alpha-cristobalite germania, Pt atom occupying a Ge lattice site (PtGe), 1 in every 8 substituted by N12 → total magnetic moment per cell 2 Bohr magnetons, largest atomic spin magnetic moment 0.843 Bohr magnetons
Au2Sn3 (R-3c), (10-11) surface, 8.8 Å film by DFT-PBEsol → vacuum work function 4.32 eV
V$_4$GaGeC$_2$ (P$\bar{6}$m2, hexagonal), (11$\bar{2}$0)-oriented surface, thickness t = 7.3 Å by DFT-r2SCAN → specific surface energy 2.65 J m-2
Al$_3$PAs$_2$ (Cmc2$_1$, orthorhombic), (110)-oriented surface, thickness t = 11.9 Å by TPSS → electron affinity (EA) 3.76 eV